compound & space group & functional & calculated E$_{gap}$ [eV] \\
\hline
Ag2 As4 Li1 Na1 Ra2 & C222 & r2SCAN & 0.00 \\
Ge2 Mo1 Si4 Ta2 & C2 & HISS+SOC & 0.00 \\